Calculated properties

AgGaGe2P4 [#121], (102) facet
functional: r²SCAN
ionization energy: 5.25 eV

Be3Se2Te [#44], (100) facet
functional: r2SCAN+rVV10
ionization energy: 5.98 eV

Ag2Ba3Si2Te8 [#122], (001) facet
functional: r2SCAN+rVV10
ionization energy: 5.23 eV

GaO4Ru [#14], (11-1) facet
functional: r²SCAN
ionization energy: 7.01 eV